DFT results

Within r2SCAN, La2CdIn [Fm-3m] is found to have a colour parameter L* of 81, a redness (a*) of -5, a b* value of 2 and a chroma (C*ab) of 5. Pd4 Pt4 Te1 [I4/mmm, #139] was studied in r2SCAN, where its colour parameter L* equals 87, its redness (a*) equals 1, its b* value equals 5 and its chroma (C*ab) equals 5. CaAg2Au4Sn [R-3m] was studied in r2SCAN, where its colour parameter L* equals 88, its redness (a*) equals -1, its b* value equals -1 and its chroma (C*ab) equals 1. ZrTiNi [Pnma] was studied in r2SCAN, where its colour parameter L* equals 77, its redness (a*) equals 1, its b* value equals -1 and its chroma (C*ab) equals 2. Within r2SCAN, Th2 Tl1 [I4/mcm, #140] is found to have a colour parameter L* of 86, a redness (a*) of -3, a b* value of 2 and a chroma (C*ab) of 3. Se4 Ta1 Ti1 [C2/m, #12] was studied in r2SCAN+rVV10, where its colour parameter L* equals 65, its redness (a*) equals 7, its b* value equals 16 and its chroma (C*ab) equals 17. Within r2SCAN, Ti3NbAl2 [P-3m1] is found to have a colour parameter L* of 79, a redness (a*) of 0.00, a b* value of 2 and a chroma (C*ab) of 2. Within r2SCAN, Ca1 S2 Y1 [P4/mmm, #123] is found to have a colour parameter L* of 55, a redness (a*) of 36, a b* value of 57 and a chroma (C*ab) of 68. Rb2Mo3As3 [P-6m2] was studied in r2SCAN+rVV10, where its colour parameter L* equals 72, its redness (a*) equals -1, its b* value equals 1 and its chroma (C*ab) equals 2. Within r2SCAN, Sc5Au6Al [Immm] is found to have a colour parameter L* of 71, a redness (a*) of 3, a b* value of 5 and a chroma (C*ab) of 6. Al1 Ca2 Ge1 [Amm2, #38] was studied in r2SCAN, where its colour parameter L* equals 73, its redness (a*) equals 7, its b* value equals 2 and its chroma (C*ab) equals 7. Within r2SCAN, Al1 Rh4 Sn1 Zn2 [P4/mmm, #123] is found to have a colour parameter L* of 77, a redness (a*) of -3, a b* value of 3 and a chroma (C*ab) of 4. Cu1 Pd2 [I4/mmm, #139] was studied in r2SCAN, where its colour parameter L* equals 85, its redness (a*) equals -1, its b* value equals 6 and its chroma (C*ab) equals 6. Within r2SCAN, Cu5 Eu1 [P6/mmm, #191] is found to have a colour parameter L* of 82, a redness (a*) of 1, a b* value of 5 and a chroma (C*ab) of 5. O6 Sc5 [C2/m, #12] was studied in r2SCAN, where its colour parameter L* equals 86, its redness (a*) equals -6, its b* value equals 29 and its chroma (C*ab) equals 29. Within r2SCAN, TiCrB [C2/m] is found to have a colour parameter L* of 78, a redness (a*) of 1, a b* value of 0.00 and a chroma (C*ab) of 1.